With transition-state theory on rev-vdW-DF2//r2SCAN+rVV10 (no better than guessing on published processes), we obtain for the initial uptake of Mo(CO)6 after the inhibitor iodoethane (100 Pa; a full layer wherever it stays) on bare W(110) versus amorphous Si3N4 with 4.3 NH2 and 4.3 NH per nm² (precursor at 10 Pa) (remark: this method missed its lab check on sticking probabilities; first steps on ideal surfaces, not a film's selectivity; one patch of a glass that a learned potential made; the limits are for a further step that takes 1 s or no time; the slab has a lower form; this approach missed its lab check on selectivity; uptake on W(110) is rough) a lower limit of the common logarithm of the W(110)-to-Si$_3$N$_4$ uptake-rate ratio at 350 °C of -1.3 and a maximum log10 ratio of uptake rates, W(110) over Si$_3$N$_4$, at 350 °C (upper bound) of 1.1.